First-principles data

formula & space group & theory & remark & E_f [eV/atom] \\
\hline
trigonal Mo₂Ru₂CP₃ & P3m1 & LDA & doubtful: it includes the strain energy of another functional's geometry & -0.2 \\
NaLaTi2O6 & P4/mmm & SevenNet-0 (machine-learned potential) & - & -3.1 \\
rhombohedral In₂Ga₃As₃P₂ & R3m & MS2 & doubtful: it includes the strain energy of another functional's geometry & -0.3 \\
CoPt2Ni & P3m1 & LDA & doubtful: it includes the strain energy of another functional's geometry & 0.0 \\
WIrAl3 & I4mm & PBE & - & -0.3 \\
tetragonal CeB₂C₂ & P4/mbm & PBE & - & -0.5 \\
β-K₂Hg₃Sn₂S₈ & - & PET-OMat-S (machine-learned potential) & - & -0.5 \\
orthorhombic AgAuO & Cmme & PBE+D4 & - & 0.0 \\
Au4CuIn2Sn & Pmm2 & PBEsol & - & -0.1 \\
Fe2CoNi & P4mm & MACE-MPA-0 (machine-learned potential) & - & 0.0 \\
orthorhombic Pt₂Ge & Pnma & PW91 & doubtful: it includes the strain energy of another functional's geometry & -0.3 \\
rhombohedral Sc₂GaAlO₆ & R3 & PBEsol & - & -3.0 \\
AgAuI2 & P3m1 & PET-OMAD-S (machine-learned potential) & - & -0.1 \\
trigonal Sn₂PtTe₆ & P3̄m1 & PW91 & doubtful: it includes the strain energy of another functional's geometry & -0.1 \\
LaTiSi & I41md & MACE-MPA-0 (machine-learned potential) & - & -0.3 \\
hexagonal CaCdPb & P6̄2m & PET-OMat-S (machine-learned potential) & - & -0.4 \\